formula & symmetry & system & functional & remark & result \\
\hline
gaseous Si(nBu)Cl2⁺ & - & singlet, cation of: butyldichlorosilicon & ωB97X-D3(BJ) & - & Si-C distance (center to ligand) 1.827 Å; Si-Cl distance (center to ligand) 1.973 Å; C-Si-Cl angle 121 degrees; Cl-Si-Cl angle 115 degrees \\
RhZn & Pm3̄m & - & DFT (r2SCAN) & not checked against measurements & product ρλ of resistivity and mean free path (constant mean free path) 7.36 ×10⁻¹⁶ Ω m² \\
CO adsorbed on the Si-terminated (101̄1) surface of hexagonal MoSi₂ & - & - & rev-vdW-DF2 & this method missed its lab check & adsorption energy (negative if bound) -1.39 eV; formation energy (against CH4(g), H2O(g) and H2(g)) 1.36 eV \\
Bi-doped Si (Fd-3m, 3.9×10²⁰ cm⁻³, 0.781 at.% substitutional Bi) & - & periodic array of neutral dopants, at the undoped r2SCAN lattice, no spin-orbit coupling & LAK on r2SCAN geometries & not checked against measurements & band velocity relative to the undoped band's (corrected for the array's band folding, at the Fermi surface) 0.98; spectral weight kept by the unfolded band (at the Fermi surface) 80 %; share of the band on Bi (at the Fermi surface) 5.7 %; share of the band on the replaced atom before doping (at the Fermi surface) 0.8 % \\
reaction 11 Al(C2H5)3(g) + [RuCl4]2(g) → Ru2Al3(s) + 8 Al(C2H5)2Cl(g) + 17/2 C2H4(g) + 17/2 C2H6(g) & - & - & optB88-vdW//rev-vdW-DF2 & this method missed its lab check, putting depositions too far uphill & electronic reaction energy -14.05 eV; reaction free energy with each gas at 1 bar (200 °C) -22.32 eV; reaction free energy with each gas at 1 bar (300 °C) -23.97 eV; reaction free energy with each gas at 1 bar (400 °C) -25.55 eV \\
reaction Hf(N(CH3)2)2(NH)* + H* → Hf(N(CH3)2)(NH)* + HN(CH3)2* on Hf/N-terminated HfN(100) & - & - & rev-vdW-DF2 & this method puts whole depositions too far uphill; the program warned about an electronic state & reaction energy (each species adsorbed separately) 0.95 eV \\
monoclinic HfO2 & P21/c & Li on Hf's site, net spin 3 μB at charge +2 and 2 μB at charge +1 & DD-r2SCAN & the same atoms are lower as another defect; the spin is unsure; such values missed their lab check & vertical emission energy if radiative (electron capture at charge +2) 4.49 eV \\
I-transfer step from adsorbed SiI(CH₃)₂ to the Cu(111) surface, SiI(CH₃)₂* → Si(CH₃)₂* + I* & - & - & harmonic transition-state theory on RPBE//rev-vdW-DF2 & an adsorbate has partly split & log10 of the forward rate constant in s⁻¹ (200 °C) 13.0; log10 of the forward rate constant in s⁻¹ (300 °C) 12.9; log10 of the forward rate constant in s⁻¹ (400 °C) 12.9 \\